First-principles data

Formula & Space group & Method & Result \\
\hline
C38H8F20Mo2N2O8 & P-1 & r2SCAN+rVV10 & N-site Vzz -8.23 ×10²¹ V/m²; electric field gradient asymmetry η at the nitrogen nucleus 0.28; abs(CQ) for N 4.07 MHz; N NQR frequency ν_NQR (highest line) 3.33 MHz; Mo-site Vzz 4.61 ×10²¹ V/m²; electric field gradient asymmetry η at the molybdenum nucleus 0.35 \\
YNi2Si & P63/mmc & DFT (r2SCAN) & Si-site Vzz 4.20 ×10²¹ V/m²; electric field gradient asymmetry η at the silicon nucleus 0.00 \\
tetragonal LaAgSbO & P4/nmm, tetragonal & DFT (r2SCAN) & La-site Vzz 9.07 ×10²¹ V/m²; electric field gradient asymmetry η at the lanthanum nucleus 0.00; abs(CQ) for La 45.2 MHz; La NQR frequency ν_NQR (highest line) 9.68 MHz; Ag-site Vzz -0.25 ×10²¹ V/m²; electric field gradient asymmetry η at the silver nucleus 0.00 \\
orthorhombic Pd2Pt3Zn3 & Immm, orthorhombic & DFT (r2SCAN) & Pd-site Vzz 3.10 ×10²¹ V/m²; electric field gradient asymmetry η at the palladium nucleus 0.21; abs(CQ) for Pd 49.4 MHz; Pd NQR frequency ν_NQR (highest line) 14.7 MHz \\